monoclinic ZnCd₂Te₃ (Cc, No. 9) by PBE+D3 (remark: doubtful: it includes the strain energy of another functional's geometry) => configurational energy (Imm2 ordering taken as zero) -1.428 meV per atom
SnGeSe₂, freestanding sheet by PBE0@PBE => electron affinity χ 3.50 eV